According to DFT (PBEsol), Sn<sub>2</sub>Y<sub>2</sub>Cu<sub>2</sub>As<sub>3</sub>P in #8 has a compression modulus of 73 GPa.
At the HSE06+D3(BJ) level, ScFClI in R3m shows a compression modulus of 39 GPa.
At the PET-OMat-S (machine-learned potential) level, Zr3Al3Si2C4 in P-3m1 shows a compression modulus of 142 GPa.
According to DFT (r2SCAN), NiAu<sub>3</sub>In<sub>8</sub> in #221 has a compression modulus of 76 GPa.
According to hybrid DFT (HSE06), NbZn2 in P6/mmm has a compression modulus of 141 GPa.
According to hybrid DFT (HSE06), Ir<sub>2</sub>InCd in #123 has a compression modulus of 189 GPa.
At the DFT (PBEsol) level, ZrAuPdAl in #216 shows a compression modulus of 159 GPa.
According to MACE-MPA-0 (machine-learned potential), Ga<sub>3</sub>AlSbAs<sub>3</sub> in #38 has a compression modulus of 57 GPa.